* CH3C(CH2)C(CH3)CHO(ads) → CH3C(CH)C(CH3)CHO(ads) + H(ads) on the Ru(10-15) surface: harmonic transition-state theory on optB88-vdW//rev-vdW-DF2 (remark: the same calculation in rev-vdW-DF2 missed its lab check on barriers) log10 of the forward rate constant in s⁻¹ (200 °C) 4.0, log10 of the forward rate constant in s⁻¹ (300 °C) 5.6, log10 of the forward rate constant in s⁻¹ (400 °C) 6.8, log10 of the backward rate constant in s⁻¹ (300 °C, per site at unit coverages) 8.2